First-principles data

Q: What does LDA (VWN) give for intermetallic Np2Pt2In (P4/mbm) (remark: not the ground state)?
A: The net magnetization is 1.4 μ_B/atom.